Compound, Space group, System, Theory, Remark, Result, observed
hexagonal Sc₄InC₂S, P-6m2, -, DFT-PBEsol, -, phonon-limited resistivity at 300 K 40.9 μΩ cm, -
rhombohedral ordered Mg₀.₄Zn₀.₆S, R3m, +2.25% shear strain between [1-100] and [11-20], DFT-r2SCAN, -, calculated band gap 2.89 eV, -
hexagonal LuHfN, P-6m2, -, DFT-HSE06, -, density of states within about 0.2 eV of the Fermi level 0.261 states/eV per atom; shear modulus (Hill average) 89.03 GPa; Young's modulus (Hill average) 217.3 GPa; elastic constant C11 297.7 GPa; elastic constant C12 79.60 GPa; elastic constant C13 42.75 GPa, -
trigonal Pd₂Tl₃, P-3m1, -, MACE-MPA-0 (machine-learned potential), -, shear modulus (Hill average) 12.02 GPa; Young's modulus (Hill average) 33.58 GPa; elastic constant C11 65.97 GPa; elastic constant C12 45.68 GPa; elastic constant C13 41.78 GPa; elastic constant C33 104.3 GPa, -
YAuSe2, R-3m, -, DFT-r2SCAN, -, hole mass (harmonic mean over directions) 0.427 m_e, -
orthorhombic Ir₅Pt, Cmmm, -, SevenNet-0 (machine-learned potential), -, shear modulus (Hill average) 65.02 GPa; Young's modulus (Hill average) 182.2 GPa; Poisson's ratio (Hill average) 0.401; longitudinal speed of sound in a polycrystal 4.266 km/s; transverse speed of sound in a polycrystal 1.734 km/s; elastic Debye temperature 238.1 K, -
tetragonal Al₄CuIr, I422, -, DFT-PBEsol, -, calculated band gap 0.00 eV, -
tetragonal BeCu₂PbSe₄, I-42m, -, MS-PBEl, doubtful: it includes the strain energy of another functional's geometry, formation energy -0.29 eV/atom, -
trigonal WTa₃Se₄Te₄, P3m1, -, DFT (LDA), -, volume 22.4 Å³/atom, -
rhombohedral YCuSe₂, R-3m, -, MACE-MPA-0 (machine-learned potential), -, elastic constant C11 55.60 GPa; elastic constant C12 25.03 GPa; elastic constant C13 40.67 GPa; elastic constant C33 146.6 GPa; elastic constant C44 -1.70 GPa, -
tetragonal WRu₄Al₃, I4/mmm, -, r2SCAN+D3(BJ), -, volume 13.5 Å³/atom, -
cubic MgPtTe, F-43m, -, PET-MAD-S 1.6 (machine-learned potential), -, longitudinal speed of sound in a polycrystal 3.805 km/s; transverse speed of sound in a polycrystal 1.774 km/s; elastic Debye temperature 213.5 K, -
tetragonal AgCu₂AsO₄, I-42m, -, DFT-HSE06, doubtful: it relaxed to a cell whose proportions differ from the given one's by over 8%, calculated smallest direct gap 0.560 eV, -
rhombohedral TiNBr, R-3m, -, MACE-MPA-0+D3(BJ) (machine-learned potential), -, lowest optical phonon at the zone centre (negative if imaginary) 69.00 cm⁻¹, -
monoclinic CsAlS₂, C2/c, -, DFT-PBEsol, without LO-TO splitting, highest zone-center phonon frequency 518 cm-1, -
hexagonal GaS, -, -, rev-vdW-DF2, without LO-TO splitting, highest zone-center phonon frequency 354 cm-1, "highest zone-centre phonon 357.6 cm⁻¹ (β, 298 K, A1g mode, Raman)"